Calculated properties

- the transition state of the gas-phase oxidative addition Rh(hfac)(CO)2 + NH3 → RhH(hfac)(NH2)(CO)2, singlet path; hfac: hexafluoroacetylacetonate: ωB97X-D3(BJ) r_N–H (breaking bond) 1.61 Å, bond order (Mayer) of the N–H bond undergoing cleavage 0.37, interatomic distance R(Rh-N) of the incipient bond 2.01 Å, Mayer bond order of the forming Rh-N bond 0.70, interatomic distance R(Rh-H) of the incipient bond 1.57 Å, Mayer bond order of the forming Rh-H bond 0.66